First-principles data

We ran r²SCAN on Sm-type Li (remark: not checked against measurements) and found that its squared Drude plasma frequency (ħω_p)² along a is 44.9 eV² and its squared Drude plasma frequency (ħω_p)² along c is 47.3 eV².
When sodium diffusing interstitially in A-La$_{2}$O$_{3}$ (path: the lowest for long-range travel within one plane, charge +1) is calculated with PBEsol (remark: not checked against measurements), the diffusion barrier is 1.69 eV, the migration volume ΔV$_{m}$ = ∂E$_{m}$/∂P is 17.0 Å3, the dE_m/dε for in-plane biaxial strain, (001) plane (ε > 0 in tension) is 130 meV/%, the minimum strain derivative of the migration barrier over orientations, uniaxial stress along [100] (tensile strain positive) is -2 meV/% and the max. dE_m/dε over orientations (uniaxial stress ∥ [100], tensile ε > 0) is 40 meV/%.
When an O atom (neighbours Ga at 1.86 Å (which has 4 O), Ga at 1.91 Å (4 O), In at 2.14 Å (5 O)) in amorphous In-Ga-Zn oxide (In:Ga:Zn = 1:2:1) (defect-free, quenched sample 4, 1 eV broadening, energy scale calibrated to ZnO's measured peak) is calculated with r2SCAN with half a core hole (remark: such values missed their lab check; a learned potential made the glass), the oxygen K-edge photoabsorption onset (defined by σ reaching 0.25 Mb) is 532.37 eV, the O K-edge XAS intensity-weighted average energy (IWAE, 528–548 eV) is 538.92 eV, the O K-edge NEXAFS peak position (1st of 3) is 537.2 eV, the O K-edge absorption peak energy (2nd of 3 peaks) is 539.3 eV and the energy of the 3rd of 3 absorption maxima at the oxygen K edge is 545.5 eV.
We ran B2GP-PLYP-D3(BJ)//ωB97X-D3(BJ) on the gas-phase dissociative electron attachment e⁻ + TiMe → Ti⁻ + CH3 (remark: not checked against measurements) and found that its 0 K thermochemical threshold energy is 2.11 eV.